r2SCAN molecular dynamics gives the recoil ejection of SiI from the surface of Si(111), with one H on each top Si atom, then modified (H replaced by I: 7.8 per nm²) (kick along the outward normal to the group SiI as a whole, which has 3 Si-Si bonds to the surface and whose Si lies 2.45 Å below the highest atom, 1.15 nm² cell at 0 K, one trajectory after a recoil of 29.07 eV, the departing fragment being the kicked atoms with any ligands that hung on them, less any that have broken away) a local magnetic moment of the ejected fragment (atomic spheres) at 8.79 fs of 0.00 μB, a local magnetic moment of the ejected fragment (atomic spheres) at 17.8 fs of 0.00 μB, a local magnetic moment of the ejected fragment (atomic spheres) at 26.89 fs of 0.26 μB, a local magnetic moment of the ejected fragment (atomic spheres) at 36.05 fs of 0.19 μB, a local magnetic moment of the ejected fragment (atomic spheres) at 45.33 fs of 0.07 μB and a local magnetic moment of the ejected fragment (atomic spheres) at 54.75 fs of 0.06 μB. r2SCAN+rVV10 gives the band of the bend of OH bonded to Ga and In (mixed with the torsion of OH bonded to Si; bend of OH bonded to two Zn; the 3rd highest in wavenumber of 5 such; 2 modes per cell) at the reacting site after the step O-SiH2(NEt2)* + H2O → O-SiH2(OH)* + HNEt2 (earlier: SiH2(NEt2)2 binds at O-H and loses NEt2 as HNEt2) on a-InGaZnO$_{4}$ with 6.9 surface OH sites per nm² (1.2 nm² surface cell) (remark: not checked against measurements; one small patch, and a learned potential made the glass; the product may have lower forms) an integrated IR absorption intensity per cell, polarised along the surface normal of 34 km/mol. HSE06 gives (V_As + F) near the interface of cation-terminated In$_{0.5}$Ga$_{0.5}$As(001) with overlying Al$_{2}$O$_{3}$ (In$_{0.5}$Ga$_{0.5}$As side, 7.9 Å from interface 1, i.e. the upper (001) face of In$_{0.5}$Ga$_{0.5}$As with cation termination meeting Al$_{2}$O$_{3}$) (remark: one site in one model) a M$_{tot}$ (spin) for charge state +1 of 1 μB, a nearest-neighbour distance of the F atom (F–Ga), q = +1 of 1.902 angstrom, a Q(F) from IAO analysis, charge state +1 of -0.52 e and a largest local magnetic moment by Hirshfeld analysis, on In, charge state +1 of 0.29 μB. transition-state theory with Eckart tunneling on PBE0-D3(BJ)//ωB97X-D3(BJ) gives the homogeneous gas-phase protolytic reaction between Ir(CH$_{3}$O)F$_{5}$ and CH$_{3}$OH producing Ir(CH$_{3}$O)$_{2}$F$_{4}$ and HF (remark: the same calculation in ωB97M-V missed its lab check on rates; one step's saddle wasn't found in DFT; strong spin-orbit coupling is left out) a log10 of the high-pressure-limit rate constant (cm³ molecule⁻¹ s⁻¹) at 100 °C of -25.3, a log10 of the high-pressure-limit rate constant (cm³ molecule⁻¹ s⁻¹) at 200 °C of -22.8, a log10 of the high-pressure-limit rate constant (cm³ molecule⁻¹ s⁻¹) at 300 °C of -21.1 and a log10 of the high-pressure-limit rate constant (cm³ molecule⁻¹ s⁻¹) at 400 °C of -19.9.